Calculated properties

rhombohedral Si [R-3m], neutral O interstitial (O_i), 32-atom supercell at -2% (111) epitaxial strain | GFN1-xTB (tight binding) (remark: doubtful) | theoretical E_gap (HOMO-LUMO) 0.084 eV
monoclinic Bi3 Sb1 Te6 [Pm] | PBE+D3 | formation energy per atom -0.23 eV atom⁻¹
orthorhombic Br1 Cr1 O1 [Pmmn], ultrathin sheet, layer count 2 | rev-vdW-DF2 | theoretical energy gap 0.44 eV
monoclinic Bi1 Sb1 Te3 [C2/m], ultrathin sheet, layer count 2 | PBE+D3(BJ) | E_vac − E_VBM 4.79 eV
AlBN2 [R3m], (11-20) surface, 7.2 Å film | DFT-PBE | average nearest-neighbor distance ⟨dNN⟩ 1.599 angstrom | slab thickness between the outermost nuclei 5.997 angstrom | shortest interatomic contact 1.459 angstrom
trigonal In2GaSb3 (indium gallium antimonide) [P3m1] | AM05 (remark: doubtful) | D(E) averaged from about 0.2 eV below to about 0.2 eV above EF 0.024 states/eV per atom
monoclinic Co2AgCu2 intermetallic [C2/m] | DFT-PBE | D(E) averaged from about 0.2 eV below to about 0.2 eV above EF 0.937 states/eV per atom | spin polarization near the Fermi level -66.66 % | largest single-site spin moment (m_max) 1.668 Bohr magnetons
rhombohedral AuFeSe2 (gold iron selenide) [R3m], (11-20)-oriented surface, slab thickness = 6.2 Å | DFT-PBE (remark: doubtful: the cells may differ in a second way, such as a distortion that only some of them made, so their differences needn't come from the stated change) | E_surf 0.11 J/m^2
trigonal Ga2 In2 S1 Se3 [P3m1] | PBE+D3 | theoretical largest energy gap near the Fermi level 0.621 eV | theoretical E_gap (HOMO-LUMO) 0.621 eV
hexagonal LaRh3B2 (lanthanum rhodium boride) [P6/mmm] | DFT-PBEsol | D(E) averaged from about 0.4 eV below to about 0.4 eV above EF 0.449 states/eV per atom
orthorhombic InGa2P3 (indium gallium phosphide) [Cmc21], (110)-oriented surface, slab thickness = 7.8 Å | HSE06@PBE | theoretical lowest direct bandgap 2.546 eV
HfZrO4 [P21/m], (010) surface, 3.6 Å film | DFT-PBE | E_vac − E_VBM 6.24 eV
rhombohedral ScInO3 (scandium indium oxide) [R3c] | PW91 | atomic volume 12.7 Å³/atom
t-HfO2(100), slab thickness = 9.0 Å | DFT-PBE | conduction band minimum below the vacuum level 1.93 eV; vs expt.: HfO2 (phase not stated): electron affinity 2.5 eV
orthorhombic TiSi (titanium silicide) [Cmmm], (010)-oriented surface, slab thickness = 8.3 Å | LDA (VWN) (remark: doubtful: it includes the strain energy of another functional's geometry) | E_surf 1.50 J/m^2
SnGeSi2O8 [C2] | DFT-PBE | theoretical energy gap 3.46 eV